Compound & Space group & Functional & Result \\
\hline
tetragonal Mn4Ta5Ti & #123 & r2SCAN & imaginary part of the interband dielectric function at 3 eV 26; imaginary part of the interband dielectric function at 5 eV 15 \\
Ti4Zn2CN & P-3m1 & r2SCAN & imaginary part of the interband dielectric function at 0.5 eV 29; imaginary part of the interband dielectric function at 0.75 eV 39; imaginary part of the interband dielectric function at 1 eV 29; imaginary part of the interband dielectric function at 1.25 eV 25; imaginary part of the interband dielectric function at 1.5 eV 18; imaginary part of the interband dielectric function at 2 eV 14 \\
orthorhombic Cu2MgSr & #59 & r2SCAN & imaginary part of the interband dielectric function at 0.5 eV 49; imaginary part of the interband dielectric function at 0.75 eV 30; imaginary part of the interband dielectric function at 1 eV 24; imaginary part of the interband dielectric function at 1.25 eV 19; imaginary part of the interband dielectric function at 1.5 eV 14; imaginary part of the interband dielectric function at 2 eV 7.2 \\
monoclinic Zn2Pt4Ti3 & #12 & r2SCAN & imaginary part of the interband dielectric function at 3 eV 15; imaginary part of the interband dielectric function at 5 eV 12 \\
CuAlSi & F-43m & r2SCAN & imaginary part of the interband dielectric function at 3 eV 50; imaginary part of the interband dielectric function at 5 eV 7.5 \\
SrMgSb2 & P4/nmm & r2SCAN+rVV10 & imaginary part of the interband dielectric function at 0.5 eV 1.7; imaginary part of the interband dielectric function at 0.75 eV 12; imaginary part of the interband dielectric function at 1 eV 3.7; imaginary part of the interband dielectric function at 1.25 eV 1.9; imaginary part of the interband dielectric function at 1.5 eV 1.7; imaginary part of the interband dielectric function at 2 eV 2.4 \\
tetragonal Ag3La4Sb8 & #121 & r2SCAN+rVV10 & imaginary part of the interband dielectric function at 0.5 eV 30; imaginary part of the interband dielectric function at 0.75 eV 24; imaginary part of the interband dielectric function at 1 eV 15; imaginary part of the interband dielectric function at 1.25 eV 10; imaginary part of the interband dielectric function at 1.5 eV 8.2; imaginary part of the interband dielectric function at 2 eV 10 \\
tetragonal GaPt4Y2Ge3 & #115 & r2SCAN & imaginary part of the interband dielectric function at 3 eV 8.9; imaginary part of the interband dielectric function at 5 eV 8.0 \\
orthorhombic IrLaC2 & #38 & r2SCAN & imaginary part of the interband dielectric function at 0.5 eV 1.3; imaginary part of the interband dielectric function at 0.75 eV 1.1; imaginary part of the interband dielectric function at 1 eV 2.4; imaginary part of the interband dielectric function at 1.25 eV 7.2; imaginary part of the interband dielectric function at 1.5 eV 10; imaginary part of the interband dielectric function at 2 eV 17 \\
monoclinic GaAuCl5 & #15 & r2SCAN+rVV10 & imaginary part of the interband dielectric function at 3 eV 0.29; imaginary part of the interband dielectric function at 5 eV 1.4 \\
orthorhombic Mo4Nb3Ti & #47 & r2SCAN & imaginary part of the interband dielectric function at 3 eV 20; imaginary part of the interband dielectric function at 5 eV 19 \\
tetragonal PtRh4Nb5 & #123 & r2SCAN & imaginary part of the interband dielectric function at 0.5 eV 55; imaginary part of the interband dielectric function at 0.75 eV 33; imaginary part of the interband dielectric function at 1 eV 25; imaginary part of the interband dielectric function at 1.25 eV 23; imaginary part of the interband dielectric function at 1.5 eV 26; imaginary part of the interband dielectric function at 2 eV 35 \\
tetragonal InRh2SrSi & #129 & r2SCAN & imaginary part of the interband dielectric function at 3 eV 10; imaginary part of the interband dielectric function at 5 eV 4.3 \\
tetragonal InZnRh4Sc2 & #123 & r2SCAN & imaginary part of the interband dielectric function at 3 eV 11; imaginary part of the interband dielectric function at 5 eV 11 \\
tetragonal Al4Au8La & #139 & r2SCAN & imaginary part of the interband dielectric function at 3 eV 9.2; imaginary part of the interband dielectric function at 5 eV 6.2 \\
orthorhombic AgRhSr & #74 & r2SCAN & imaginary part of the interband dielectric function at 3 eV 10; imaginary part of the interband dielectric function at 5 eV 4.3 \\
monoclinic NiSr2P2 & #12 & r2SCAN & imaginary part of the interband dielectric function at 0.5 eV 8.6; imaginary part of the interband dielectric function at 0.75 eV 13; imaginary part of the interband dielectric function at 1 eV 6.5; imaginary part of the interband dielectric function at 1.25 eV 5.7; imaginary part of the interband dielectric function at 1.5 eV 13; imaginary part of the interband dielectric function at 2 eV 9.3 \\
orthorhombic Ir3W2V & #47 & r2SCAN & imaginary part of the interband dielectric function at 3 eV 26; imaginary part of the interband dielectric function at 5 eV 14 \\
YPdZn & P-62m & r2SCAN & imaginary part of the interband dielectric function at 3 eV 9.5; imaginary part of the interband dielectric function at 5 eV 6.4 \\
tetragonal Ru3Ti2Hf & #123 & r2SCAN & imaginary part of the interband dielectric function at 3 eV 29; imaginary part of the interband dielectric function at 5 eV 15 \\
tetragonal Ir4Ca2GeP3 & #115 & r2SCAN & imaginary part of the interband dielectric function at 3 eV 9.8; imaginary part of the interband dielectric function at 5 eV 7.2 \\
orthorhombic Ga8Ni3Ca3 & #71 & r2SCAN & imaginary part of the interband dielectric function at 3 eV 15; imaginary part of the interband dielectric function at 5 eV 7.1 \\
tetragonal GaAg2Mg & #123 & r2SCAN & imaginary part of the interband dielectric function at 3 eV 11; imaginary part of the interband dielectric function at 5 eV 2.4 \\
monoclinic Ga4Zn5Ag2 & #12 & r2SCAN & imaginary part of the interband dielectric function at 0.5 eV 155; imaginary part of the interband dielectric function at 0.75 eV 119; imaginary part of the interband dielectric function at 1 eV 73; imaginary part of the interband dielectric function at 1.25 eV 62; imaginary part of the interband dielectric function at 1.5 eV 47; imaginary part of the interband dielectric function at 2 eV 26 \\
Mg5Zn3 & Cmmm & r2SCAN & imaginary part of the interband dielectric function at 0.5 eV 117; imaginary part of the interband dielectric function at 0.75 eV 107; imaginary part of the interband dielectric function at 1 eV 50; imaginary part of the interband dielectric function at 1.25 eV 37; imaginary part of the interband dielectric function at 1.5 eV 33; imaginary part of the interband dielectric function at 2 eV 17 \\
Sr2MgAg3Zn4 & P-4m2 & r2SCAN & imaginary part of the interband dielectric function at 3 eV 3.8; imaginary part of the interband dielectric function at 5 eV 3.1 \\
LaY3Pd2 & Pmc21 & r2SCAN & imaginary part of the interband dielectric function at 3 eV 9.7; imaginary part of the interband dielectric function at 5 eV 7.8 \\
BaMgPt2Ga2 & P-3m1 & r2SCAN & imaginary part of the interband dielectric function at 3 eV 10; imaginary part of the interband dielectric function at 5 eV 5.8 \\
La3ZnGa3Ge2 & P-62m & r2SCAN & imaginary part of the interband dielectric function at 0.5 eV 41; imaginary part of the interband dielectric function at 0.75 eV 41; imaginary part of the interband dielectric function at 1 eV 63; imaginary part of the interband dielectric function at 1.25 eV 45; imaginary part of the interband dielectric function at 1.5 eV 32; imaginary part of the interband dielectric function at 2 eV 30 \\
orthorhombic Ir3RuNb4 & #47 & r2SCAN & imaginary part of the interband dielectric function at 0.5 eV 58; imaginary part of the interband dielectric function at 0.75 eV 28; imaginary part of the interband dielectric function at 1 eV 16; imaginary part of the interband dielectric function at 1.25 eV 8.5; imaginary part of the interband dielectric function at 1.5 eV 8.1; imaginary part of the interband dielectric function at 2 eV 29 \\
tetragonal PtPd9Sb2 & #123 & r2SCAN & imaginary part of the interband dielectric function at 3 eV 12; imaginary part of the interband dielectric function at 5 eV 5.9 \\
tetragonal SnAg4Ca5 & #123 & r2SCAN & imaginary part of the interband dielectric function at 3 eV 5.3; imaginary part of the interband dielectric function at 5 eV 3.4 \\